DFT results

A sheet of InGaSe2 (+1.6% uniaxial strain in its plane, at right angles to a shortest lattice vector, other dimensions held) was studied in HSE06+D3(BJ) (remark: doubtful), where its electron affinity equals 4.2 eV.
In$_3$GaN$_4$ (indium gallium nitride) (space group Pm) was studied in CHGNet 0.3.0 (machine-learned potential) (remark: without LO-TO splitting), where its top optical phonon equals 507 cm-1.
Within r2SCAN+D3(BJ), LaBiAl$_2$O$_6$ (lanthanum bismuth aluminum oxide) (space group P4$_2$/mcm) (-2% biaxial strain in the (001) plane) is found to have a hole mass (harmonic mean over directions) of 0.624 m_e, an energy relative to the unstrained cell of 10.77 meV/atom and a mean in-plane stress, positive in tension of -8.073 GPa.
GeSi$_2$ (space group C2/m) was studied in HSEsol, where its theoretical smallest direct gap equals 1.052 eV.
TlAuO (thallium gold oxide) (space group Cmme) was studied in revPBE, where its energy of formation equals -0.2 eV/atom.
Within DFT-PBEsol, yttrium oxychloride (YOCl) (space group P4/nmm) is found to have a theoretical smallest direct gap of 4.862 eV.
Ti2Nb3C2N3 (space group Amm2) was studied in SevenNet-0 (machine-learned potential) (remark: without LO-TO splitting), where its top optical phonon equals 575 cm-1.
In$_5$BN$_6$ (space group P3m1) was studied in rev-vdW-DF2 (remark: doubtful: it includes the strain energy of another functional's geometry), where its energy of formation equals 0.2 eV/atom.